When the (20$\bar{2}$1) surface plane of MnCoSb$_{2}$ (P$\bar{3}$m1) is calculated with r2SCAN, the surface energy is 1.05 J/m².
We ran r2SCAN+rVV10 on the (01-18) surface of ZnMnTe2 (R3m) and found that its surface energy is 0.47 J/m².
When the (01-18) surface of BSe (R3m) is calculated with r2SCAN+rVV10 (remark: may be polar), the surface energy is 0.82 J/m².
When the (111) surface plane of Zr$_{5}$W$_{3}$Re$_{4}$Si$_{6}$ (Amm2) is calculated with r2SCAN, the surface energy is 2.63 J/m².
When the (0001) surface plane of Ti$_{4}$Au$_{3}$N$_{2}$ (P6$_{3}$/mmc) is calculated with r2SCAN, the surface energy is 1.02 J/m².
We ran r2SCAN on the (021) surface plane of Na$_{7}$CuGa$_{8}$Si$_{16}$O$_{48}$ (C2) and found that its surface energy is 0.86 J/m².
When the ($\bar{1}$11) surface plane of Mg$_{11}$CdSb$_{6}$N$_{18}$ (P1) is calculated with r2SCAN (remark: may be polar), the surface energy is 1.74 J/m².
When the (010) surface plane of KGaAs$_{2}$O$_{7}$ (P$\bar{1}$) is calculated with r2SCAN, the surface energy is 0.47 J/m².
We ran r2SCAN+rVV10 on the (001) surface plane of MgInSnAs$_{3}$ (Imm2) (remark: may be polar) and found that its surface energy is 0.82 J/m².
When the (111) surface plane of Ta$_{2}$FeOsAl$_{2}$ (Cmcm) is calculated with r2SCAN, the surface energy is 2.57 J/m².
We ran r2SCAN+rVV10 on the (010) surface plane of barium magnesium tetrafluoride (BaMgF$_{4}$) (Cmc2$_{1}$) and found that its surface energy is 0.48 J/m².
When the (0001) surface plane of rhombohedral C3S (R3m) is calculated with r2SCAN (remark: may be polar), the surface energy is 1.29 J/m².
When the (10$\bar{1}$0) surface plane of Hf$_{3}$TaWSi$_{3}$N (P6$_{3}$22) is calculated with r2SCAN, the surface energy is 2.25 J/m².
We ran r2SCAN on the (100) surface of Mg2Cu3Be (P4332) and found that its surface energy is 1.54 J/m².
When the (01-18) B4BiO12Sc2Y surface (R-3) is calculated with r2SCAN, the surface energy is 0.77 J/m².
When the (0001) surface of Mg9W12(OH)2S24Cl16 (P3) is calculated with r2SCAN, the surface energy is 0.02 J/m².
When the (118) surface of Sc5Hf2Ta3Os10 (I4/mmm) is calculated with PBEsol, the surface energy is 3.00 J/m².
When the (111) surface of BaSiTeSe2 (Pnma) is calculated with r2SCAN, the surface energy is 0.34 J/m².
We ran r2SCAN on the (100) surface plane of YIrAl (Pnma) and found that its surface energy is 1.53 J/m².
When the (131) surface of AgTiRuO6 (Cmmm) is calculated with r2SCAN, the surface energy is 0.54 J/m².
When the (210) surface plane of Mn$_{2}$SnO$_{6}$ (P4$_{2}$/mnm) is calculated with r2SCAN (remark: may be polar), the surface energy is 1.42 J/m².
We ran r2SCAN+rVV10 on the (100) surface of As2O5 (P41212) (remark: perhaps lowered by a distortion) and found that its surface energy is 0.89 J/m².
When the (10$\bar{1}$3) surface plane of KLa$_{2}$Te$_{3}$ (P$\bar{3}$m1) is calculated with r2SCAN+rVV10, the surface energy is 0.49 J/m².
When the (111) surface plane of BaRhPdInPb (P4/nmm) is calculated with r2SCAN, the surface energy is 0.82 J/m².